Computed values

Q: What does HSEsol give for Ge₂SnSiO₈ (space group P1, triclinic) (2 + 2 superlattice)?
A: The theoretical energy band gap is 4.74 eV.

Task: estimate the DFT (PBE) result for Ni₃Pt₃Mn₂ (space group Pmmm, orthorhombic).
Answer: theoretical energy band gap 0.00 eV

Task: estimate the DFT (LDA) result for SnSi₂Ge₃ (space group Imm2, orthorhombic).
Answer: theoretical energy band gap 0.28 eV

Q: What does rev-vdW-DF2 give for a sheet of PbHgTe2 (two layers, parallel, Te over Hg)?
A: The theoretical energy band gap is 0.31 eV.